DFT results

compound; system; theory; remark; result
gaseous Ni(PH3); name: (phosphine)nickel; r²SCAN-D4//ωB97X-D3(BJ); "not checked against measurements; the double hybrid and the other functionals disagree"; "vertical ionization energy 6.67 eV; vertical electron affinity 0.45 eV; adiabatic electron affinity 0.17 eV"
gaseous GaMe3(NH3); name: amminetrimethylgallium; B2GP-PLYP-D3(BJ)//ωB97X-D3(BJ); not checked against measurements; "vertical ionization energy 8.77 eV; adiabatic ionization energy 7.75 eV"